Computed values

compound & symmetry & system & method & remark & result \\
\hline
CoNiAl2 & P4/mmm & - & r2SCAN & - & density of states within about 0.4 eV of the Fermi energy 0.372 states/eV per atom; spin polarisation near the Fermi level 21.21 %; highest spin moment of any atom 0.770 μB \\
L21 NbRu$_{2}$Al & - & Li substitutional on Nb (Li$_{Nb}$), 1 of 8 replaced & OFR2 & - & energy of substitution 2.54 eV \\
VCr$_{2}$Mn$_{3}$(101) surface & P4/mmm & slab thickness = 8.0 Å & r2SCAN+rVV10 & - & surface formation energy 3.97 J/m² \\
MoPt(101) surface & P4/mmm & slab thickness = 11.3 Å & BEEF-vdW & - & surface formation energy 2.22 J/m² \\
Li$_{2}$TiN$_{2}$ & P-3m1 & - & rev-vdW-DF2 & doubtful: it includes the strain energy of another functional's geometry & formation energy -1.23 eV/atom \\
ErTlSe2 & R-3m & - & PBEsol+SOC & - & density of states within about 0.2 eV of the Fermi energy 1.667 states/eV per atom; highest spin moment of any atom 2.504 μB; largest orbital moment magnitude on any atom 3.152 μB \\
SrRhF$_{6}$ & R-3m & - & r2SCAN & doubtful: the run may have ended in a false, metastable or unconverged electronic or spin state & density of states within about 0.4 eV of the Fermi energy 0.459 states/eV per atom; spin polarisation near the Fermi level -90.50 % \\
V$_{3}$SnO$_{8}$ & P2 & Bi substitutional on vanadium (Bi$_{V}$) (site 2 of 3), 1 of 6 replaced & r2SCAN+D3(BJ) & doubtful: it includes the strain energy of another functional's geometry & energy of substitution 4.27 eV \\
AuInSn(110) surface & F-43m & slab thickness = 7.0 Å & PBEsol & - & WF 4.34 eV \\
ordered Cd$_{0.5}$Zn$_{0.5}$Se$_{0.75}$Te$_{0.25}$(11-20) surface & R3m & slab thickness = 8.4 Å & HSE06 & - & electron affinity 3.80 eV \\
MgScZr$_{2}$ & - & (110) slab, ca. 9 Å thick, outermost magnesium exchanged for zinc & vdW-DF2 & - & WF 2.86 eV \\
BaRhZn$_{2}$(11-20) surface & R3m & slab thickness = 4.4 Å & SG4 & - & density of states within about 0.2 eV of the Fermi energy 0.395 states/eV per atom \\
CaHfO$_{3}$ & Imma & neutral O monovacancy (V$_{O}$) (3-fold site), 30-atom host supercell & HSE06 & - & computed largest eigenvalue gap in the neighborhood of the Fermi level 3.380 eV; computed energy separation between the highest filled and lowest empty states 1.583 eV \\
Ba3ZrRu2O9 & P63/mmc & Ag substituting for Ru, 1 in 4 & LDA & doubtful: it includes the strain energy of another functional's geometry & energy of substitution 3.91 eV \\
CoIrPd$_{6}$Zn$_{8}$ & I4/mmm & - & optB88-vdW & doubtful: it includes the strain energy of another functional's geometry & formation energy -0.44 eV/atom \\
Ge$_{6}$SiC & P1 & neutral Ge monovacancy (V$_{Ge}$) (site 1 of 6), pure-element reservoirs, 32-atom supercell & r2SCAN & doubtful: it includes the strain energy of another functional's geometry & defect formation energy 2.01 eV \\
HfMoSb$_{4}$ & Cm & Sn substitutional on Sb (Sn$_{Sb}$) (next to 3 Hf and 2 Mo), 1 of 32 replaced & r2SCAN & - & energy of substitution 0.59 eV \\
MgTiRh$_{4}$Zn$_{2}$ & P4/mmm & Cd substitutional on Zn (Cd$_{Zn}$) (site 1 of 2), 1 of 8 replaced & vdW-DF2 & doubtful: it includes the strain energy of another functional's geometry & energy of substitution 1.10 eV \\
Rb2AgBiCl6 & I4/m & (100) surface, 7.3 Å film & PBEsol & - & surface formation energy 0.20 J/m² \\
CrB-type ScGa(100) surface & - & slab thickness = 4.0 Å & HSE06 & - & density of states within about 0.2 eV of the Fermi energy 1.181 states/eV per atom \\
In2GaP2As & Cm & (010) surface, 10.2 Å film & r2SCAN & - & ionisation energy 5.29 eV \\
In$_{3}$BiSe(100) surface & P2$_{1}$/m & slab thickness = 6.5 Å & PBEsol+D3(BJ) & - & WF 4.10 eV \\
VMoIr$_{6}$ & P-6m2 & neutral Ir monovacancy (v$_{Ir}$) (site 1 of 2), 24-atom host supercell & PBEsol & - & density of states within about 0.4 eV of the Fermi energy 0.576 states/eV per atom \\
Pd$_{8}$AgZn$_{2}$ & C2/m & - & r2SCAN+SOC & - & density of states within about 0.4 eV of the Fermi energy 0.733 states/eV per atom \\
MgCd3TeSe3 & P1 & - & HSE12 & - & computed VBM–CBM gap 1.89 eV \\
ordered Ba$_{0.5}$Ca$_{0.5}$AuAs(11-20) surface & P-3m1 & slab thickness = 11.1 Å & HSE06 & doubtful: it includes the strain energy of another functional's geometry & surface formation energy 0.75 J/m² \\
Fe$_{7}$InCN & F-43m & - & PBEsol & - & density of states within about 0.4 eV of the Fermi energy 1.124 states/eV per atom; spin polarisation near the Fermi level -27.37 %; Voigt–Reuss–Hill shear modulus 98.10 GPa; Young's modulus (Voigt–Reuss–Hill average) 259.3 GPa; ω$_{max}$(Γ) of the simulation cell 720.3 cm^-1; highest spin moment of any atom 3.090 μB \\
Ge3Si2 & C2/c & In substituting for Ge (site 1 of 3), 1 in 18 & LDA & doubtful: it includes the strain energy of another functional's geometry & energy of substitution 0.93 eV \\
mitrofanovite Pt$_{3}$Te$_{4}$ & - & I substitutional on Te (I$_{Te}$) (site 1 of 2), 1 of 16 replaced & v2-sregTM & - & density of states within about 0.4 eV of the Fermi energy 0.360 states/eV per atom \\
Y2Sc2CdIn11 & Cm & far pair & HISS & doubtful: it includes the strain energy of another functional's geometry & pair interaction energy E$_{int}$ (negative values indicate attraction) -0.117 eV \\
Ta$_{2}$PdS$_{6}$ & C2/m & W substitutional on Ta (W$_{Ta}$), 1 of 6 replaced & HSE06+D3(BJ) & - & energy of substitution 2.14 eV \\
Nb$_{6}$WRh & I4/mmm & - & HSE06 & - & computed VBM–CBM gap 0.00 eV \\